DFT results

compound; symmetry; case; method; CH4 adsorption energy ΔE_ads in the molecular state from r2SCAN [eV]
Al2MgSiN4 (010); #31; -; DFT (r2SCAN); -0.21
Nd4O5Se (01-12); #164; -; DFT (r2SCAN); -0.20
LaB2C2 (001); #127; -; DFT (r2SCAN); -0.11
ilmenite-type TiZnO3 (0001); -; -; DFT (r2SCAN); -0.16
Cu4ThLi (110); #65; -; DFT (r2SCAN); -0.18
WAl2O6 (110); #136; -; DFT (r2SCAN); -0.14
Cs8Mo3O12(AsO4); P-1; (100) surface; DFT (r2SCAN); -0.11
IrNiY2 (111); #225; -; DFT (r2SCAN); -0.21
Ca6TaO8; Fm-3m; (111) surface; DFT (r2SCAN); -0.51
Ta2Sr7O12 (01-12); #155; -; DFT (r2SCAN); -0.24
Bi3Ba5 (0001); #193; -; DFT (r2SCAN); -0.12
Pt7Li4As6 (211); #229; -; DFT (r2SCAN); -0.21
Hf5Ba3O13 (001); #51; -; DFT (r2SCAN); -0.18
VIrSr2O6 (001); #87; -; DFT (r2SCAN); -0.28
Sc3Hf2Sn3; Cmcm; (001) surface; DFT (r2SCAN); -0.38
GaSr10Ge5 (112); #97; -; DFT (r2SCAN); -0.16